Within r2SCAN+rVV10//rev-vdW-DF2, SiHCl(ads) → SiCl(ads) + H(ads) on hexagonal MoSi2(10-11) (Si termination) (remark: not checked against measurements) is found to have a reaction energy (each species adsorbed separately) of -0.57 eV. Within r2SCAN-D4//ωB97X-D3(BJ), the gas-phase dissociative electron attachment e⁻ + Ga(EtCp) → Ga + EtCp⁻ (remark: not checked against measurements) is found to have a thermochemical threshold energy at 0 K of 1.90 eV. An O atom (bonded to 2 In, 1 Ga and 1 Zn at 1.87 to 2.56 Å) in reduced-density amorphous InGaZnO4 (ρ = 5.24 g cm⁻³) (defect-free, quenched sample 5) was studied in LAK on r2SCAN geometries (remark: such values missed their lab check; a learned potential made the glass), where its quadrupole coupling C_Q of ¹⁷O equals 2.66 MHz. Within r2SCAN+rVV10, MgCp2 adsorbed on Ir(111), with a quarter layer of O in fcc hollows (2×2) (coverage 0.98 per nm², intact) (remark: partly dissociated, with a bond stretched by over 18%) is found to have a shortest bond from adsorbate Mg to surface Ir of 2.64 Å, a shortest bond from adsorbate C to surface Ir of 2.19 Å, a shortest bond from adsorbate Mg to surface O of 1.99 Å, a largest change in Mg-C bond length on adsorption of 1.190 Å, a largest change in C-C bond length on adsorption of 0.058 Å and a largest change in C-H bond length on adsorption of 0.020 Å. Within r²SCAN, a Ga atom (bonded to 4 O at 1.80 to 1.89 Å) in indium gallium oxide (amorphous, 1 In per 1 Ga) (defect-free, quenched sample 3) (remark: such values missed their lab check; a learned potential made the glass) is found to have a quadrupole coupling C_Q of ⁷¹Ga of -17.8 MHz and a field-gradient asymmetry η of 0.69. Within r2SCAN with HSE06 band edges + a polaron self-interaction correction, Na replacing Y in YAG (yttrium aluminium garnet) (remark: such peaks were too low in GaN) is found to have an emission peak if radiative (electron capture at charge -1) of 2.90 eV. the reaction Al(CH3CH(CH2)CH3)2(CH3O)* → Al(CH3CH(CH2)CH3)2* + CH3O* on Al-terminated Al3Ta(110) was studied in optB88-vdW//rev-vdW-DF2 (remark: the same calculation in rev-vdW-DF2 missed its lab check), where its energy of the transition state relative to the gas-phase reactant equals -1.56 eV. Within transition-state theory on rev-vdW-DF2//r2SCAN+rVV10, the reaction HfCp2Cl2 → C10H9Cl2Hf* + H* (by C-H scission; HfCp2Cl2 = dichlorobis(cyclopentadienyl)hafnium) at a full inhibitor layer of acetic acid (bound by AcOH → C2H3O2* + ½ H2; 7.4 per nm²) on bare W(110) (1.48 nm² cell, gas at 10 Pa) (remark: not checked against measurements; from a constrained structure, not a true saddle; the final products' energy is unknown; the inhibitors move aside, over an unknown barrier; with estimated vibrations) is found to have a log10 of the net rate per site in s⁻¹, ignoring competing reactions (150 °C) of -71.7, a log10 of the net rate per site in s⁻¹, ignoring competing reactions (250 °C) of -58.3 and a log10 of the net rate per site in s⁻¹, ignoring competing reactions (350 °C) of -49.2. Within LAK ΔSCF on r2SCAN geometries, an O atom (neighbours Ga at 1.85 Å (which has 3 O), Ga at 1.88 Å (4 O), Zn at 1.92 Å (3 O); 2.8 Å from the defect) at an O vacancy (charge 0; the missing O was bonded to 2 Ga and 2 Zn; nearest metals Zn at 1.7 Å, Ga at 1.8 Å, Ga at 1.8 Å, Zn at 2.6 Å and Zn at 3.1 Å) in amorphous Ga-Zn oxide (Ga:Zn = 1:1) (remark: not checked against measurements; a learned potential made the glass) is found to have a core-level O 1s binding-energy shift (relative to its element's mean in the defect-free film) of 0.72 eV. wurtzite AlN co-doped with In (8.33% of cation sites) and La (8.33% of cation sites) (stress-free, one quasi-random Al40In4La4N48 cell) was studied in r2SCAN+rVV10 (remark: this method missed its lab check), where its optical permittivity perpendicular to c equals 4.90 and its optical permittivity along c equals 5.03. Within DFT-LDA, a bilayer of MoSSe (S-Mo-Se from the bottom) sliding from AbA BaB to AbA CbC stacking (sites lettered from the bottom, anions in capitals) (remark: not checked against measurements) is found to have a peak interlayer shear stress (out of AbA BaB stacking) of 800 MPa. Er-doped tetragonal (P42/nmc) HfO2 with Er on 6.25% of cation sites and compensating vacancies on 1.56% of O sites (clamped to the polar phase's (111) plane at 0% biaxial strain, in its own lowest orientation, one quasi-random Hf30Er2O63 cell) was studied in GGA-PBEsol (remark: not checked against measurements; the tetragonal cell is distorted, and is tetragonal only on average; 4f levels left out), where its computed band gap (counting any defect levels) equals 4.40 eV.